First-principles data

We ran PBEsol on KTaO3 in Pm-3m and found that its lowest optical-branch frequency at the BZ center (negative for an imaginary mode) is 59.25 1/cm.

When LaRuNiP2 in I-4m2, tetragonal is calculated with PBEsol, the lowest optical-branch frequency at the BZ center (negative for an imaginary mode) is 99.23 1/cm, the basal-plane ρ_e-ph at 300 K is 104.1 μΩ-cm, the c-axis resistivity due to electron-phonon scattering at 300 K is 177.2 μΩ-cm, the electron-phonon coupling strength λ is 0.882 and the mean free path of electrons at 300 K is 1.642 nm.

We ran PET-OMat-S (machine-learned potential) on quartz-type AlAsO4 (+1.5% isotropic strain within the (0001) plane) and found that its lowest optical-branch frequency at the BZ center (negative for an imaginary mode) is 50.66 1/cm.

We ran SOGGA on FeNi3Al4 in P4/mmm, tetragonal and found that its lowest optical-branch frequency at the BZ center (negative for an imaginary mode) is 127.2 1/cm.

We ran PBEsol on Ru3Al5 in P2/m, monoclinic and found that its lowest optical-branch frequency at the BZ center (negative for an imaginary mode) is 63.83 1/cm, its electron-phonon coupling strength λ is 0.394 and its mean free path of electrons at 300 K is 5.418 nm.

We ran r2SCAN on Mo2CoB2 in Immm, orthorhombic (+0.5% isotropic strain within the (001) plane) and found that its lowest optical-branch frequency at the BZ center (negative for an imaginary mode) is 217.2 1/cm.

When NiSnO3 in R-3, rhombohedral (ε_[11-20] = -0.75%, uniaxial) is calculated with r2SCAN, the lowest optical-branch frequency at the BZ center (negative for an imaginary mode) is 148.3 1/cm.

When ordered CuIn0.5Al0.5Se2 in I-4, tetragonal (+1.5% isotropic strain within the (001) plane) is calculated with r2SCAN, the lowest optical-branch frequency at the BZ center (negative for an imaginary mode) is 59.63 1/cm.